First-principles data

| crystal | space group | system | theory | result |
|---|---|---|---|---|
| FePt2Ni(100) surface | I-4m2, #119 | t_film = 7.4 Å | r2SCAN+rVV10 | magnetic moment 1.2 μB per atom |
| BaAs2O6 | C2/c | - | HISS | computed widest gap near the Fermi level 6.379 eV; computed gap between filled and empty levels 6.379 eV |